Computed values

an isolated pair of neutral Na and Al atoms, lowest electronic state found by scalar-relativistic r2SCAN => energy of the next electron configuration found above the lowest (0.1 Å apart) 0.61 eV, energy of the next electron configuration found above the lowest (0.6 Å apart) 0.40 eV, energy of the next electron configuration found above the lowest (0.8 Å apart) 0.96 eV, energy of the next electron configuration found above the lowest (0.9 Å apart) 0.77 eV, energy of the next electron configuration found above the lowest (1 Å apart) 0.72 eV, energy of the next electron configuration found above the lowest (1.1 Å apart) 0.72 eV
isolated Fe⁰–Rb⁰ atom pair, lowest-energy electronic state found by scalar-relativistic r2SCAN => energy of the next electron configuration found above the lowest (1.3 Å apart) 0.77 eV, energy of the next electron configuration found above the lowest (1.4 Å apart) 0.95 eV, energy of the next electron configuration found above the lowest (1.5 Å apart) 0.92 eV, energy of the next electron configuration found above the lowest (1.6 Å apart) 0.49 eV, energy of the next electron configuration found above the lowest (1.8 Å apart) 0.09 eV, energy of the next electron configuration found above the lowest (2 Å apart) 0.21 eV
isolated Cd⁰–In⁰ atom pair, lowest-energy electronic state found by scalar-relativistic r2SCAN => energy of the next electron configuration found above the lowest (1.4 Å apart) 0.64 eV, energy of the next electron configuration found above the lowest (1.5 Å apart) 0.24 eV, energy of the next electron configuration found above the lowest (1.6 Å apart) 0.08 eV, energy of the next electron configuration found above the lowest (1.8 Å apart) 0.57 eV, energy of the next electron configuration found above the lowest (2 Å apart) 0.97 eV, energy of the next electron configuration found above the lowest (2.4 Å apart) 0.92 eV
isolated Ne⁰–Co⁰ atom pair, lowest-energy electronic state found by scalar-relativistic r2SCAN => energy of the next electron configuration found above the lowest (0.5 Å apart) 0.82 eV, energy of the next electron configuration found above the lowest (0.6 Å apart) 0.02 eV, energy of the next electron configuration found above the lowest (0.7 Å apart) 0.12 eV, energy of the next electron configuration found above the lowest (0.8 Å apart) 0.41 eV, energy of the next electron configuration found above the lowest (1.1 Å apart) 0.37 eV, energy of the next electron configuration found above the lowest (1.2 Å apart) 0.07 eV
isolated As⁰–Rh⁰ atom pair, lowest-energy electronic state found by scalar-relativistic r2SCAN => energy of the next electron configuration found above the lowest (1 Å apart) 0.72 eV, energy of the next electron configuration found above the lowest (1.1 Å apart) 0.03 eV, energy of the next electron configuration found above the lowest (1.2 Å apart) 0.37 eV, energy of the next electron configuration found above the lowest (1.3 Å apart) 0.05 eV, energy of the next electron configuration found above the lowest (1.4 Å apart) 0.30 eV, energy of the next electron configuration found above the lowest (1.5 Å apart) 0.42 eV
an isolated pair of neutral Ne and Ga atoms, lowest electronic state found by scalar-relativistic r2SCAN => energy of the next electron configuration found above the lowest (0.15 Å apart) 0.27 eV, energy of the next electron configuration found above the lowest (0.2 Å apart) 0.61 eV, energy of the next electron configuration found above the lowest (0.25 Å apart) 0.25 eV, energy of the next electron configuration found above the lowest (0.3 Å apart) 0.78 eV, energy of the next electron configuration found above the lowest (0.35 Å apart) 0.86 eV, energy of the next electron configuration found above the lowest (0.45 Å apart) 0.81 eV
an isolated pair of neutral H and Mn atoms, lowest electronic state found by scalar-relativistic r2SCAN => energy of the next electron configuration found above the lowest (0.6 Å apart) 0.86 eV, energy of the next electron configuration found above the lowest (0.7 Å apart) 0.89 eV, energy of the next electron configuration found above the lowest (0.8 Å apart) 0.87 eV, energy of the next electron configuration found above the lowest (0.9 Å apart) 0.83 eV, energy of the next electron configuration found above the lowest (1 Å apart) 0.80 eV, energy of the next electron configuration found above the lowest (1.1 Å apart) 0.78 eV
isolated He⁰–Ba⁰ atom pair, lowest-energy electronic state found by scalar-relativistic r2SCAN => energy of the next electron configuration found above the lowest (0.35 Å apart) 0.25 eV, energy of the next electron configuration found above the lowest (0.4 Å apart) 0.50 eV, energy of the next electron configuration found above the lowest (0.45 Å apart) 0.31 eV, energy of the next electron configuration found above the lowest (0.5 Å apart) 0.10 eV, energy of the next electron configuration found above the lowest (0.6 Å apart) 0.10 eV, energy of the next electron configuration found above the lowest (0.7 Å apart) 0.18 eV
an isolated pair of neutral He and Na atoms, lowest electronic state found by scalar-relativistic r2SCAN => energy of the next electron configuration found above the lowest (0.45 Å apart) 0.78 eV, energy of the next electron configuration found above the lowest (0.5 Å apart) 0.87 eV
isolated Mg⁰–Sb⁰ atom pair, lowest-energy electronic state found by scalar-relativistic r2SCAN => energy of the next electron configuration found above the lowest (0.3 Å apart) 0.36 eV, energy of the next electron configuration found above the lowest (0.45 Å apart) 0.44 eV, energy of the next electron configuration found above the lowest (0.5 Å apart) 0.32 eV, energy of the next electron configuration found above the lowest (1.1 Å apart) 0.77 eV, energy of the next electron configuration found above the lowest (1.2 Å apart) 0.60 eV, energy of the next electron configuration found above the lowest (1.3 Å apart) 0.45 eV
isolated Be⁰–Xe⁰ atom pair, lowest-energy electronic state found by scalar-relativistic r2SCAN => energy of the next electron configuration found above the lowest (0.6 Å apart) 0.02 eV, energy of the next electron configuration found above the lowest (0.7 Å apart) 0.19 eV, energy of the next electron configuration found above the lowest (0.8 Å apart) 0.39 eV, energy of the next electron configuration found above the lowest (0.9 Å apart) 0.61 eV, energy of the next electron configuration found above the lowest (1 Å apart) 0.31 eV, energy of the next electron configuration found above the lowest (1.1 Å apart) 0.10 eV
isolated Mn⁰–Hf⁰ atom pair, lowest-energy electronic state found by scalar-relativistic r2SCAN => energy of the next electron configuration found above the lowest (0.3 Å apart) 0.54 eV, energy of the next electron configuration found above the lowest (0.35 Å apart) 0.92 eV, energy of the next electron configuration found above the lowest (0.4 Å apart) 0.37 eV, energy of the next electron configuration found above the lowest (0.45 Å apart) 0.37 eV, energy of the next electron configuration found above the lowest (0.5 Å apart) 0.43 eV, energy of the next electron configuration found above the lowest (0.6 Å apart) 0.48 eV
isolated B⁰–Ta⁰ atom pair, lowest-energy electronic state found by scalar-relativistic r2SCAN => energy of the next electron configuration found above the lowest (0.15 Å apart) 0.77 eV, energy of the next electron configuration found above the lowest (0.2 Å apart) 0.23 eV, energy of the next electron configuration found above the lowest (0.25 Å apart) 0.33 eV, energy of the next electron configuration found above the lowest (0.3 Å apart) 0.97 eV, energy of the next electron configuration found above the lowest (0.35 Å apart) 0.92 eV, energy of the next electron configuration found above the lowest (0.4 Å apart) 0.83 eV
an isolated pair of neutral Al and Ti atoms, lowest electronic state found by scalar-relativistic r2SCAN => energy of the next electron configuration found above the lowest (2 Å apart) 0.44 eV, energy of the next electron configuration found above the lowest (2.2 Å apart) 0.58 eV
an isolated pair of neutral Zr atoms, lowest electronic state found by scalar-relativistic r2SCAN => energy of the next electron configuration found above the lowest (0.3 Å apart) 0.83 eV, energy of the next electron configuration found above the lowest (0.4 Å apart) 0.21 eV, energy of the next electron configuration found above the lowest (1 Å apart) 0.33 eV, energy of the next electron configuration found above the lowest (1.2 Å apart) 0.01 eV, energy of the next electron configuration found above the lowest (1.3 Å apart) 0.16 eV, energy of the next electron configuration found above the lowest (1.4 Å apart) 0.56 eV
isolated Fe⁰–Kr⁰ atom pair, lowest-energy electronic state found by scalar-relativistic r2SCAN => energy of the next electron configuration found above the lowest (1.2 Å apart) 0.04 eV, energy of the next electron configuration found above the lowest (1.3 Å apart) 0.07 eV, energy of the next electron configuration found above the lowest (1.4 Å apart) 0.07 eV, energy of the next electron configuration found above the lowest (1.5 Å apart) 0.07 eV, energy of the next electron configuration found above the lowest (1.6 Å apart) 0.05 eV, energy of the next electron configuration found above the lowest (1.8 Å apart) 0.21 eV
isolated Ge⁰–Sr⁰ atom pair, lowest-energy electronic state found by scalar-relativistic r2SCAN => energy of the next electron configuration found above the lowest (0.4 Å apart) 0.58 eV, energy of the next electron configuration found above the lowest (0.7 Å apart) 0.26 eV, energy of the next electron configuration found above the lowest (0.8 Å apart) 0.39 eV, energy of the next electron configuration found above the lowest (0.9 Å apart) 0.87 eV, energy of the next electron configuration found above the lowest (1.8 Å apart) 0.87 eV, energy of the next electron configuration found above the lowest (2 Å apart) 0.18 eV
isolated Si⁰–Mo⁰ atom pair, lowest-energy electronic state found by scalar-relativistic r2SCAN => energy of the next electron configuration found above the lowest (1.1 Å apart) 0.48 eV, energy of the next electron configuration found above the lowest (1.2 Å apart) 0.53 eV, energy of the next electron configuration found above the lowest (1.3 Å apart) 0.13 eV, energy of the next electron configuration found above the lowest (1.4 Å apart) 0.31 eV, energy of the next electron configuration found above the lowest (1.5 Å apart) 0.28 eV, energy of the next electron configuration found above the lowest (1.6 Å apart) 0.20 eV
isolated H⁰–In⁰ atom pair, lowest-energy electronic state found by scalar-relativistic r2SCAN => energy of the next electron configuration found above the lowest (0.25 Å apart) 0.38 eV, energy of the next electron configuration found above the lowest (0.3 Å apart) 0.51 eV, energy of the next electron configuration found above the lowest (0.35 Å apart) 0.59 eV, energy of the next electron configuration found above the lowest (0.4 Å apart) 0.57 eV, energy of the next electron configuration found above the lowest (0.45 Å apart) 0.56 eV, energy of the next electron configuration found above the lowest (0.5 Å apart) 0.55 eV
an isolated pair of neutral Mg and Ir atoms, lowest electronic state found by scalar-relativistic r2SCAN => energy of the next electron configuration found above the lowest (0.3 Å apart) 0.69 eV, energy of the next electron configuration found above the lowest (0.35 Å apart) 0.72 eV, energy of the next electron configuration found above the lowest (0.4 Å apart) 0.26 eV, energy of the next electron configuration found above the lowest (0.6 Å apart) 0.41 eV, energy of the next electron configuration found above the lowest (0.7 Å apart) 0.29 eV, energy of the next electron configuration found above the lowest (0.8 Å apart) 0.06 eV
isolated Nb⁰–Re⁰ atom pair, lowest-energy electronic state found by scalar-relativistic r2SCAN => energy of the next electron configuration found above the lowest (0.9 Å apart) 0.50 eV, energy of the next electron configuration found above the lowest (1 Å apart) 0.62 eV, energy of the next electron configuration found above the lowest (1.1 Å apart) 0.62 eV, energy of the next electron configuration found above the lowest (1.2 Å apart) 0.59 eV, energy of the next electron configuration found above the lowest (1.3 Å apart) 0.59 eV, energy of the next electron configuration found above the lowest (1.4 Å apart) 0.65 eV
an isolated pair of neutral Mn and Xe atoms, lowest electronic state found by scalar-relativistic r2SCAN => energy of the next electron configuration found above the lowest (0.5 Å apart) 0.49 eV, energy of the next electron configuration found above the lowest (0.6 Å apart) 0.64 eV, energy of the next electron configuration found above the lowest (1 Å apart) 0.07 eV, energy of the next electron configuration found above the lowest (1.1 Å apart) 0.32 eV, energy of the next electron configuration found above the lowest (1.2 Å apart) 0.23 eV, energy of the next electron configuration found above the lowest (1.3 Å apart) 0.49 eV
isolated Ni⁰–Hf⁰ atom pair, lowest-energy electronic state found by scalar-relativistic r2SCAN => energy of the next electron configuration found above the lowest (0.3 Å apart) 0.43 eV, energy of the next electron configuration found above the lowest (0.35 Å apart) 0.89 eV, energy of the next electron configuration found above the lowest (0.4 Å apart) 0.87 eV, energy of the next electron configuration found above the lowest (0.45 Å apart) 0.68 eV, energy of the next electron configuration found above the lowest (0.5 Å apart) 1 eV, energy of the next electron configuration found above the lowest (0.6 Å apart) 0.11 eV
an isolated pair of neutral K and Zn atoms, lowest electronic state found by scalar-relativistic r2SCAN => energy of the next electron configuration found above the lowest (0.4 Å apart) 0.69 eV, energy of the next electron configuration found above the lowest (0.5 Å apart) 0.37 eV, energy of the next electron configuration found above the lowest (0.6 Å apart) 0.85 eV, energy of the next electron configuration found above the lowest (1.2 Å apart) 0.98 eV, energy of the next electron configuration found above the lowest (1.3 Å apart) 0.87 eV, energy of the next electron configuration found above the lowest (1.4 Å apart) 0.77 eV